Computed values

formula & space group & case & method & remark & maximum local spin moment [μB] \\
\hline
zinc-blende CdS & F-43m & V substituting for Cd, 1 in 16 & DFT-r2SCAN & - & 2.373 \\
monoclinic ReTl2Cl2Br4 & C2/m, No. 12 & (001) surface, 17.7 Å film & optB88-vdW & not the ground state & 2.238 \\
ordered MoS1.25Se0.5Te0.25 & - & neutral molybdenum vacancy (next to 5 S and 1 Te) in a sheet, 36-atom cell & DFT-r2SCAN & - & 0.331 \\
BiMnSe2Br & - & (001)-oriented slab, about 13 Å thick, with In for the outermost Bi & HSE12 & - & 4.476 \\
rhombohedral CoNaCs2F6 & R-3m, No. 166 & - & r2SCAN+rVV10 & - & 3.207 \\
trigonal VInBaF6 & P3m1, No. 156 & - & r2SCAN+D3(BJ)-ATM & - & 1.633 \\
trigonal Sn3VSe8 & P-3m1, No. 164 & - & HSE06+D3(BJ) & - & 1.853 \\
NiWO4 & P21/c & (010) surface, 4.7 Å film & DFT-HSE06 & - & 1.735 \\